Calculated properties

## gas-phase unimolecular decomposition of the RuOCl₂ cation to RuCl₂ + O⁺
ωB97M-V//ωB97X-D3(BJ) results
remark: not checked against measurements
dissociation energy at 0 K: 7.83 eV

## the gas-phase ion-pair formation e⁻ + SnMe3F → SnMe2F⁺ + CH3⁻ + e⁻
B2GP-PLYP-D3(BJ)//ωB97X-D3(BJ) results
remark: not checked against measurements
thermochemical threshold energy at 0 K: 10.00 eV

## otherwise clean Al₀.₂₅Ga₀.₇₅N(101̄0) surface, reaction CH3* + H* → CH4(g) (recombinative desorption) at two bonded surface atoms (Ga-CH3 and N-H), 1.29 nm² surface cell
ωB97M-V//r2SCAN+rVV10 results
remark: r2SCAN+rVV10 missed its lab check on barriers; one random arrangement of the alloy
activation barrier: 2.61 eV
reverse barrier (from the adsorbed products): 1.13 eV

## amorphous InGaZnO4 (cooled at 3 K/ps), O atom (bonded to 1 In and 2 Ga; 3.07 Å from the defect) at an O vacancy holding one H (charge +1; as H on metal; the missing O was bonded to 1 Ga and 2 Zn; nearest metals Ga at 1.5 Å, Zn at 2.0 Å, Zn at 2.6 Å, Ga at 2.9 Å and Ga at 2.9 Å)
HSE06 on r2SCAN geometries results
remark: such values missed their lab check; a learned potential made the glass; includes a lasting rearrangement of the glass
quadrupole coupling C_Q of ¹⁷O: 6.08 MHz